Calculated properties

When CuO (monoclinic, C2/c) is measured, the formation enthalpy is -155.2 kJ/mol, or -0.8043 eV/atom (298 K). Calculations on CuO (cupric oxide) in No. 87 with GGA-PBEsol yield a ΔEf of -0.53 eV atom⁻¹.

With HSE06 hybrid DFT, we obtain for Ba2 O6 Ru1 Ti1 in No. 225 a ΔEf of -2.53 eV atom⁻¹.

With GGA-PBEsol, we obtain for PbSnS2 in P-3m1 a ΔEf of -0.52 eV atom⁻¹.

With DFT-LDA, we obtain for Al1 Cu5 Zn2 in No. 139 (remark: doubtful: it includes the strain energy of another functional's geometry) a ΔEf of -0.15 eV atom⁻¹.

Experimentally, Al1 Ta1 (phase not stated) has a formation enthalpy of -19.2 kcal/mol (298 K). Calculations on Al1 Ta1 in No. 141 with GGA-PBEsol yield a ΔEf of -0.17 eV atom⁻¹.

Calculations on Cu2 La1 Mg6 in No. 123 with rMS-RPBEl (remark: doubtful: it includes the strain energy of another functional's geometry) yield a ΔEf of -0.07 eV atom⁻¹.

With GGA-PBEsol, we obtain for Hf1 S2 Se1 Sn2 Te3 in No. 1 (remark: doubtful: it includes the strain energy of another functional's geometry) a ΔEf of -0.48 eV atom⁻¹.

With PET-OMat-S (machine-learned potential), we obtain for V5Co8 in R-3m a ΔEf of -0.09 eV atom⁻¹.

Calculations on Gd1 Mn2 Si2 in No. 139 with SOGGA (remark: doubtful: it includes the strain energy of another functional's geometry) yield a ΔEf of -0.69 eV atom⁻¹.

Calculations on C1 Hf3 N2 Nb1 in No. 107 with HSE06 hybrid DFT (remark: doubtful: it includes the strain energy of another functional's geometry) yield a ΔEf of -1.20 eV atom⁻¹.

Calculations on Mg2NiAl3 in P63/mmc with WC (remark: doubtful: it includes the strain energy of another functional's geometry) yield a ΔEf of -0.24 eV atom⁻¹.

Calculations on Al2B6N5P3 in P3m1 with r2SCAN meta-GGA yield a ΔEf of -0.58 eV atom⁻¹.